BaCa2H14Ti2 (#139); DFT-r2SCAN; energy of formation: -0.58 eV per atom
BiCaDy4Pd2 (#140); DFT-r2SCAN; energy of formation: -0.77 eV per atom
BrO3Re (#31); r2SCAN+rVV10; energy of formation: -1.28 eV per atom
NiPRe (#189); DFT-r2SCAN; energy of formation: -0.30 eV per atom
Cu4Er2P5 (#139); DFT-r2SCAN; energy of formation: -0.73 eV per atom
UAl2 (uranium dialuminide) (#194); DFT-r2SCAN; energy of formation: -0.28 eV per atom [observed: UAl2 (Fd-3m): formation enthalpy -22.2 kcal/mol (298 K)]
InOF (indium oxyfluoride) (#70); r2SCAN+rVV10; energy of formation: -2.28 eV per atom
ErRu2Sc (#123); DFT-PBEsol; energy of formation: -0.40 eV per atom
As2CuTh (#129); DFT-r2SCAN; energy of formation: -0.91 eV per atom
stishovite (silicon dioxide) (#136); r2SCAN+rVV10; energy of formation: -2.96 eV per atom [observed: formation enthalpy -874.4 kJ/mol (stishovite, 298 K)]
K3LaO8V2 (#12); DFT-r2SCAN; energy of formation: -2.78 eV per atom
ordered Sr0.25Ca0.75O (#12); DFT-r2SCAN; energy of formation: -3.13 eV per atom
NaCl-type thorium monophosphide; r2SCAN+rVV10; energy of formation: -1.74 eV per atom [observed: formation enthalpy -361.3 kJ/mol (298 K, relative to white phosphorus)]
Ba2CdCl2F4 (Ccce); r2SCAN+rVV10; energy of formation: -3.25 eV per atom
BaAuSi (P63/mmc); DFT-PBE; energy of formation: -0.60 eV per atom
In2Zr4N3 (P-3m1); DFT-r2SCAN; energy of formation: -1.37 eV per atom